Simulation summary

Calculations on the Ti interstitial (Ti_i) in 4H-SiC (4H, Q = +2, 2 unpaired e⁻, carrier–phonon scattering omitted, trace/3 of the tensor) with r2SCAN + T-matrix and Boltzmann transport (remark: this method missed its lab check on dopants that give free carriers; the defect's scattering is probably a little low; leaves out scattering by the defect's spin or reorientation) yield a κ_lat(300 K) at a defect concentration of 1×10¹⁷ cm⁻³ of 428 W/(m·K), a phonon heat conductivity for 1 × 10¹⁸ defects per cubic centimetre at 300 K of 420 W/(m·K), a lattice thermal conductivity at 300 K for a defect concentration of 1 × 10¹⁹ cm⁻³ of 366 W/(m·K), a κ_latt(300 K) at a defect concentration of 1×10²⁰ cm⁻³ of 215 W/(m·K) and a κph (T = 300 K, n_def = 1 × 10²¹ cm⁻³) of 89.8 W/(m·K).

Calculations on a Mn-on-Ga substitution (Mn_Ga) in GaN (orientation-averaged, defect charge +2, spin moment 2 μB, concentration 1·10²⁰ cm⁻³, neglecting scattering by free electrons and holes) with r2SCAN + T-matrix and Boltzmann transport (remark: this method missed its lab check on dopants that give free carriers; leaves out scattering by the defect's spin or reorientation; the change in the bonds probably reaches beyond the atoms calculated) yield a κL (300 K, defect mass perturbation only) of 220 W/(m·K).

With r2SCAN + T-matrix and Boltzmann transport, we obtain for the Ni interstitial (Ni_i) in InP (+1 charge state with 1 unpaired e⁻, excluding scattering by free carriers) (remark: this method missed its lab check on dopants that give free carriers; the defect's scattering is probably a little low; leaves out scattering by the defect's spin or reorientation) a κ_lat(300 K) at a defect concentration of 1×10¹⁷ cm⁻³ of 64.0 W/(m·K), a phonon heat conductivity for 1 × 10¹⁸ defects per cubic centimetre at 300 K of 62.0 W/(m·K), a lattice thermal conductivity at 300 K for a defect concentration of 1 × 10¹⁹ cm⁻³ of 49.4 W/(m·K), a κ_latt(300 K) at a defect concentration of 1×10²⁰ cm⁻³ of 25.4 W/(m·K) and a κph (T = 300 K, n_def = 1 × 10²¹ cm⁻³) of 11.6 W/(m·K).

With r2SCAN + T-matrix and Boltzmann transport, we obtain for Se on O's site in α-Al2O3 (space group R-3c) (charge +4, Se relaxed off the site, like an interstitial beside a vacancy, no free-carrier scattering, 1e20 defects/cm³, averaged over directions) (remark: this method missed its lab check on dopants that give free carriers) a κL (300 K, defect mass perturbation only) of 32.5 W/(m·K).

With HSE06 (partly with r2SCAN force constants) + T-matrix and Boltzmann transport, we obtain for an Au-on-In substitution (Au_In) in InAs (neutral defect with 2 unpaired electrons, concentration 1 × 10²⁰ cm⁻³) (remark: the same calculation in r2SCAN missed its lab check; leaves out scattering by the defect's spin or reorientation; from a small supercell, whose images affect the defect strongly) a κph at 300 K for a 20 nm phonon-boundary scattering length of 2.38 W/(m·K), a κph at 300 K for a 100 nm phonon-boundary scattering length of 4.02 W/(m·K) and a κph at 300 K for a 1000 nm phonon-boundary scattering length of 5.96 W/(m·K).